1. NpH3CPO5 in P-1: r2SCAN+rVV10 V_zz(C) 0.64 ×10²¹ V/m², EFG asymmetry (C) 0.64, V_zz(P) -4.26 ×10²¹ V/m², EFG asymmetry (P) 0.74
2. Pb4Sn2Ta2O13 in #44: r²SCAN V_zz(Sn) -5.77 ×10²¹ V/m², EFG asymmetry (Sn) 0.55, V_zz(Ta) 9.59 ×10²¹ V/m², EFG asymmetry (Ta) 0.41, magnitude of C_Q(Ta) 735 MHz, highest nuclear quadrupole resonance frequency of tantalum 155 MHz
3. Ba2CaO2Cl2 in #139: r²SCAN V_zz(Ba) 0.043 ×10²¹ V/m², EFG asymmetry (Ba) 0.00, magnitude of C_Q(Ba) 0.243 MHz, highest nuclear quadrupole resonance frequency of barium 0.121 MHz, V_zz(Ca) 9.95 ×10²¹ V/m², EFG asymmetry (Ca) 0.00
4. SnWO4 in #65: r²SCAN V_zz(W) -26.9 ×10²¹ V/m², EFG asymmetry (W) 0.81
5. SnO2Se2Cl8 in C2/c: r2SCAN+rVV10 V_zz(Se) -28.8 ×10²¹ V/m², EFG asymmetry (Se) 0.17
6. Cr2Pd9Cu in #123: r²SCAN V_zz(Cr) 0.54 ×10²¹ V/m², EFG asymmetry (Cr) 0.00, magnitude of C_Q(Cr) 1.95 MHz, highest nuclear quadrupole resonance frequency of chromium 0.975 MHz, V_zz(Cu) 0.32 ×10²¹ V/m², EFG asymmetry (Cu) 0.00
7. CsMnHP3O10 in #5: r2SCAN+U V_zz(Cs) 7.09 ×10²¹ V/m², EFG asymmetry (Cs) 0.32, magnitude of C_Q(Cs) 0.588 MHz, highest nuclear quadrupole resonance frequency of cesium 0.125 MHz, V_zz(Mn) -5.56 ×10²¹ V/m², EFG asymmetry (Mn) 0.10
8. Mn3V2O8 in #64: r2SCAN+U V_zz(V) 0.96 ×10²¹ V/m², EFG asymmetry (V) 0.11, magnitude of C_Q(V) 1.20 MHz, highest nuclear quadrupole resonance frequency of vanadium 0.257 MHz
9. cubic Sr2NiMoO6: r2SCAN+U V_zz(Sr) 0.00 ×10²¹ V/m², V_zz(Ni) 0.01 ×10²¹ V/m², EFG asymmetry (Ni) 0.00, magnitude of C_Q(Ni) 0.039 MHz, highest nuclear quadrupole resonance frequency of nickel 0.020 MHz, V_zz(Mo) -0.099 ×10²¹ V/m²
10. Cu2FeAl in #123: r²SCAN V_zz(Al) 1.57 ×10²¹ V/m², EFG asymmetry (Al) 0.00, magnitude of C_Q(Al) 5.57 MHz, highest nuclear quadrupole resonance frequency of aluminum 1.67 MHz
11. Zr3NiP2 in #62: r²SCAN V_zz(Ni) -2.05 ×10²¹ V/m², EFG asymmetry (Ni) 0.65, magnitude of C_Q(Ni) 8.02 MHz, highest nuclear quadrupole resonance frequency of nickel 4.28 MHz
12. HfMo2O8 in P-31c: r2SCAN+rVV10 V_zz(Mo) 4.50 ×10²¹ V/m², EFG asymmetry (Mo) 0.58, magnitude of C_Q(Mo) 2.39 MHz, highest nuclear quadrupole resonance frequency of molybdenum 0.678 MHz